Computed values

When an isolated Ir adatom on strained Ag(111) (in-plane ε_xx = ε_yy = −3%) is calculated with r²SCAN+rVV10 (remark: functionals disagree on its spin), the shortest distance to an Ag atom at the most stable adsorption site is 2.58 Å, the height above the topmost atom of the clean surface at the most stable adsorption site is 1.94 Å, the Bader charge at the most stable site is -0.28 e and the unsigned Hirshfeld spin moment of the adatom in its ground-state adsorption site is 1.38 Bohr magnetons.